1. tetragonal RuTaO4 (I41md): r²SCAN (remark: the magnetic order is undecided) net moment 0.17 μB/atom
2. CaBi2Te4 (R-3m): vdW-DF-cx net moment 0.00 μB/atom
3. spinel ZnGa2O4: PBEsol net moment 0.00 μB/atom
4. rhombohedral PdSe (R-3m): r²SCAN+rVV10 net moment 0.00 μB/atom
5. tetragonal Ti4VSi3 (I4/mcm): r²SCAN+rVV10 net moment 0.00 μB/atom
6. trigonal Mn2TaSe6 (P-31m): r²SCAN net moment 0.78 μB/atom
7. monoclinic Ba2Cu3VS6 (C2/c): HSE06 net moment 0.00 μB/atom
8. orthorhombic Ca3Cu6Sn5 (Immm): r²SCAN+rVV10 net moment 0.00 μB/atom
9. Bi15InO24 (P1): r²SCANh net moment 0.00 μB/atom
10. Y7MnAl24O48 (P1): r²SCAN (remark: the magnetic order is undecided) net moment 0.05 μB/atom
11. orthorhombic LaRhCu (Imma): r²SCAN net moment 0.00 μB/atom
12. hexagonal Ta3S4 (P63/m): r²SCAN+rVV10 net moment 0.00 μB/atom
13. tetragonal Ca5Pd2Bi (I4/mcm): r²SCAN net moment 0.00 μB/atom
14. tetragonal Zr2Rh5ZnB2 (P4/mbm): r²SCAN net moment 0.00 μB/atom
15. CaAg2S2 (P-3m1): r²SCAN net moment 0.00 μB/atom
16. rhombohedral InGeO2 (R-3m): r²SCAN net moment 0.00 μB/atom